DFT results

According to DFT-r2SCAN, SnPbGe<sub>2</sub> (Pmm2) has a computed bandgap energy of 0.0 eV.
According to MS2, FeGa<sub>4</sub> (Im-3m) (remark: doubtful) has a computed bandgap energy of 0.0 eV.
At the PBE+D3(BJ) level, Ge<sub>2</sub>SiN<sub>4</sub> (P2<sub>1</sub>/m) (+1.5% isotropic strain within the (001) plane) shows a computed bandgap energy of 2.7 eV.
At the GW (G₀W₀@PBEsol) level, Na<sub>3</sub>Li<sub>3</sub>P<sub>2</sub> (P3m1) shows a computed bandgap energy of 1.7 eV.
According to DFT-PBEsol, GaNbO<sub>4</sub> (I-4m2) has a computed bandgap energy of 1.8 eV.
According to GW (G₀W₀@PBEsol), SnSiO<sub>4</sub> (Cmmm) (-2% isotropic strain within the (001) plane) has a computed bandgap energy of 4.6 eV.
At the RPBE level, CdZnS<sub>2</sub> (Cm) (+3.6% [100]/[010] shear strain) shows a computed bandgap energy of 1.7 eV.
At the DFT-PBEsol level, Zr3Mo2CrN6 (P3m1) (remark: not the ground state) shows a computed bandgap energy of 0.0 eV.